| Crystal | Space group | Case | Theory | Remark | Result |
|---|---|---|---|---|---|
| (100) BaCs2I4 surface | C2/m, No. 12 | 13.4 Å slab | DFT (LDA) | doubtful: it includes the strain energy of another functional's geometry | surface energy 0.11 J/m² |
| ordered Sc0.875Al0.125N | Pmmm, No. 47 | C_N center (site 1 of 4), substitution level 1/16 | DFT-HSE06 | - | theoretical max. energy gap near E_F 0.706 eV; theoretical energy gap between occupied and unoccupied states 0.000 eV |
| ordered Sc0.2In0.8N | I4/m, No. 87 | - | DFT-PBEsol | doubtful | direction-averaged optical dielectric constant 9.907; directionally averaged long-wavelength refractive index 3.147 |
| ScTeS | Cmcm, No. 63 | I_Te center, substitution level 1/12 | r²SCAN+SOC | - | density of electronic states g(E) within roughly 0.4 eV on either side of the Fermi level 0.300 states/eV per atom |
| Sn3TiS8 | P-3m1, No. 164 | Sb_S center (site 3 of 4), substitution level 1/24 | DSH | doubtful | theoretical max. energy gap near E_F 0.293 eV; theoretical energy gap between occupied and unoccupied states 0.000 eV; total spin magnetic moment of the cell 0.000 μB; largest atomic spin magnetic moment 0.000 μB |
| MoReV2S8 | Pmm2, No. 25 | neutral Mo_i center, 24 atoms/cell | rVV10 | - | density of electronic states g(E) within roughly 0.4 eV on either side of the Fermi level 0.344 states/eV per atom; spin polarisation near the Fermi level 5.66 %; total spin magnetic moment of the cell 3.793 μB; largest atomic spin magnetic moment 1.909 μB |
| cubic perovskite TaAgO3 | - | - | evGW0@r²SCAN | - | theoretical E_g 2.95 eV |
| NiTiBaP2 | I-4m2, No. 119 | - | DFT (LDA) | - | theoretical energy gap between occupied and unoccupied states 0.000 eV |